GGA-PBEsol run on FeCo2Pt (space group P4/mmm), neutral Fe vacancy, 32-atom cell finished: average DOS within approximately ±0.4 eV of the Fermi level = 1.154 states/eV per atom, spin polarization ratio near the Fermi energy = -43.32 %, total spin magnetic moment of the cell = 48.41 Bohr magnetons, largest atomic spin magnetic moment = 2.852 Bohr magnetons
TM run on lanthanum gold gallium silicide (La₂Au₄GaSi₃) (space group P4̄m2, No. 115), neutral missing La atom, 30-atom simulation cell finished: average DOS within approximately ±0.4 eV of the Fermi level = 0.411 states/eV per atom